Computed values

crystal	symmetry	system	method	remark	result
dimolybdenum carbide (Mo2C)	Pbcn	Sn substituting for Mo	DFT (r2SCAN)	-	Sn Bader charge 0.73 e; magnetic moment on the Sn atom 0 μ_B; defect relaxation volume 4.7 Å³; closest Sn-C contact 2.28 Å; closest Sn-Mo contact 2.80 Å
indium phosphide (InP)	-	Pd substituting for In, total magnetic moment 2 μB for q = +1 and 3 μB for q = 0	DD-r2SCAN	the same atoms are lower as another defect; the spin is unsure; from an extrapolated curve; such barriers missed their lab check, and real ones can be far lower	classical electron capture barrier at charge +1 from the configuration coordinate diagram 2.10 eV; classical activation energy for hole capture at charge 0, from the CC diagram 0.02 eV
Ir	Fm-3m	cleavage through a sheet of interstitial O in the (111) plane, 3.91 O per nm² or 1 per 4 primitive cells of the plane, neutral cell, cut between atomic planes 2.22 Å apart	r2SCAN+rVV10 on r2SCAN geometries	not checked against measurements	segregation energy per O atom from the bulk to the relaxed fracture surface (negative for an embrittler) -4.14 eV; relaxed (W_sep − W_sep,pure)/W_sep,pure -44.0 %; ideal work of separation to form two relaxed surfaces 3.30 J/m2
β-phase Si3N4(0001) at coverages of 6.0 NH2 nm⁻² and 6.0 NH nm⁻²	-	reaction B-N-H* + AlMe3 → B-N-AlMe2* + CH4 (next cycle's ligand exchange; following N-H* + BCl3 → N-BCl2* + HCl and then N-BCl2* + NH3 → N-BCl(NH2)* + HCl and then N-BCl(NH2)* + NH3 → N-B(NH2)2* + HCl; the grafted B is bonded to one NH of the surface), in-plane supercell area of 1.50 nm²	r2SCAN+rVV10	this method missed its lab check on barriers	activation energy from the adsorbed state 1.19 eV; E_TS relative to the separated reactants -0.29 eV; E_a,rev (from adsorbed products) 1.78 eV
diamond cubic Si	Fd-3m	In on Si's site next to Se on Si's site, net spin 0 μB at charge +1 and 1 μB at charge 0	hybrid DFT (HSE06)	-	ε(0/+1) − E_v 0.95 eV; E_c − ε(0/+1) 0.19 eV
monoclinic hafnia	P2_1/c	complex formed by Zr substituting for Hf and a Cu interstitial, charge +2, spin 1/2, about C1 symmetry, nucleus: Cu with 4 O at 1.90 to 1.91 Å and 2 Hf at 2.55 Å, part of the defect and with the most spin	PBEsol on HSE06 geometries	not checked against measurements	⁶³Cu quadrupole coupling constant C_Q 9.18 MHz
4H-silicon carbide	-	complex formed by P substituting for C and a vacancy on the C sublattice, at the h site of C and the k site of C, spin moment 0 μB in charge state +1 and 1 μB in charge state 0	DD-r2SCAN	one charge is never the lowest (negative U)	ε(0/+1) − E_v 2.36 eV; E_c − ε(0/+1) 1.14 eV
low quartz (silica)	-	complex formed by Zr substituting for Si and a vacancy on the Si sublattice, net magnetization 0 μB (q = -2), 1 μB (q = -3), metastable geometry for q = -2	DD-r2SCAN	it has rearranged away from the named sites; the same atoms are lower as another defect; one charge is never the lowest (negative U); an unsure charge correction	ΔQ (-2/-3) 10.74 amu^½ Å; maximum atomic displacement between charge states -2 and -3 1.10 Å
amorphous GaZnO_x (Ga/Zn = 1/2)	-	O atom (bonded to 1 Ga and 2 Zn; 2.71 Å from the defect) at an O vacancy holding one H (charge -1; as H on metal; the missing O was bonded to 4 Zn; nearest metals Zn at 1.8 Å, Zn at 1.8 Å, Zn at 2.0 Å, Zn at 2.2 Å and Ga at 3.1 Å)	DFT (r2SCAN)	not checked against measurements; a learned potential made the glass; it may ionize in a larger cell; metals trap two of the electrons, and in HSE06 such forms are almost never as stable as charge +1; without the cell's charged background, about 0.2 eV higher per unit of positive charge; with the core hole its sign may differ	O 1s XPS binding energy shift (initial-state approximation) referenced to the mean of all O sites in the defect-free film -0.22 eV; initial-state ΔBE(O 1s) vs. the same atom without the defect -0.25 eV
monoclinic zirconium dioxide	P2_1/c	complex formed by La substituting for Zr and a H interstitial, charge +1, spin 1/2, about C1 symmetry, nucleus: Zr with 7 O at 2.03 to 2.32 Å, 3.95 Å from the atom with the most spin	hybrid DFT (HSE06)	a lower, rearranged state exists; the isotropic part is numerically unsure by about 3 MHz; the isotropic part lacks core polarization	isotropic component of the ⁹¹Zr hyperfine tensor -7.51 MHz
titanium trialuminide (TiAl3)	I4/mmm	D0₂₂, shear (010)/[100], all other stress components relaxed	RPBE	-	true shear stress at a shear strain of 21% 18.1 GPa; true shear stress at a shear strain of 24.5% 18.4 GPa; true shear stress at a shear strain of 28% 17.7 GPa
one Ar atom on free-standing monolayer 1H-WS2 with a vacancy of one W and three of its S neighbours (cut from the upper face)	-	-	transition-state theory on RPBE-D3(0) on r2SCAN+rVV10 geometries	not checked against measurements; the defect has reconstructed, with an atom moved to another site; rough, by a factor of ten or more; no tunnelling	log10 of the through-sheet barrier-crossing rate (s⁻¹ per pore, from the gas phase at 1 bar, 25 °C) -64.8; log10 of the through-sheet barrier-crossing rate (s⁻¹ per pore, from the gas phase at 1 bar, 400 °C) -25.3